formula  space group  system  functional  remark  result
Si  Fd-3m  interstitial C at the Lomer edge dislocation, Burgers vector 1/2⟨110⟩, line along ⟨110⟩, glide plane (001), core structure: 5/7 ring, one defect per 15.4 Å of line  HSE06 on r²SCAN geometries  the same calculation in r2SCAN missed its lab check; the crystal between the cell's cores is strongly sheared  binding energy to the dislocation (positive if they attract, Fermi level 0.23 eV above the valence band) 1.70 eV; binding energy to the dislocation (positive if they attract, Fermi level 0.93 eV above the valence band) 1.79 eV
hexagonal SiC (silicon carbide)  P63mc  Sn on Si's site at the Si core of the basal 90° Shockley partial, 4H polytype, Burgers vector 1/3⟨1-100⟩, line along ⟨11-20⟩, glide plane (0001), core structure: glide set, with the double-period reconstruction, one defect per 12.3 Å of line  dielectric-dependent r²SCAN hybrid on r²SCAN geometries  the same calculation in r2SCAN missed its lab check in Si  binding energy to the dislocation (positive if they attract, charge 0) 0.97 eV